{"formula": "D022 NbPd3", "case": "Al replacing Nb, 1 in 9", "xc": "DFT (PBEsol)", "average DOS within approximately ±0.4 eV of the Fermi level [states/eV per atom]": 0.484}